Simulation summary

Al<sub>5</sub>ZnIr<sub>6</sub> (space group Cmmm); DFT-r2SCAN; formation energy -0.95 eV per atom
AlTc (space group Pm-3m), nonmagnetic calculation; DFT-r2SCAN; formation energy -0.28 eV per atom
Re<sub>3</sub>B (space group C2/m), nonmagnetic calculation; DFT-r2SCAN; formation energy -0.23 eV per atom
GaTa<sub>3</sub>Ge<sub>4</sub>As (space group C2); DFT-r2SCAN; formation energy -0.22 eV per atom
CsPt8Si8 (space group P4/m); DFT-r2SCAN; formation energy -0.64 eV per atom
Al<sub>2</sub>CuPS<sub>2</sub> (space group I-4m2); DFT-r2SCAN; formation energy -0.88 eV per atom
MnZnAs<sub>2</sub>O<sub>7</sub> (space group P2<sub>1</sub>/c); r²SCAN+U; formation energy -1.66 eV per atom
MoCa<sub>3</sub>O<sub>6</sub> (space group R-3); r²SCAN+rVV10; formation energy -3.00 eV per atom
TaHfSc<sub>5</sub>N<sub>8</sub> (space group Immm); DFT-r2SCAN; formation energy -1.93 eV per atom
Sn<sub>3</sub>O<sub>2</sub>F<sub>2</sub> (space group P2<sub>1</sub>/m); r²SCAN+rVV10; formation energy -1.82 eV per atom
ZnMg<sub>5</sub>O<sub>6</sub> (space group C2/m); DFT-r2SCAN; formation energy -2.76 eV per atom
AlGa<sub>2</sub>Ta (space group I-4m2); DFT-r2SCAN; formation energy -0.29 eV per atom